Computed values

r2SCAN meta-GGA predicts that a (010) thin film of Au3In5Sn (about 14 Å thick ({110} on the underlying cubic axes), with Al for the outermost In) has a calculated VBM–CBM gap of 0.00 eV.
r2SCAN+D3(BJ) gives cubic Ca2NF [No. 227] a formation enthalpy of -2.33 eV per atom.
r2SCAN+D3(BJ) gives a two-dimensional (2D) nanosheet of monoclinic Sb4S3Te3 [No. 10] (2 layers) an ionization energy of 5.00 eV.
MACE-MPA-0 (machine-learned potential) predicts that a Te_Se center (site 1 of 2) in triclinic La6SnP2Se3 [No. 2] (1 in 9) has a substitution energy E_sub of 0.96 eV.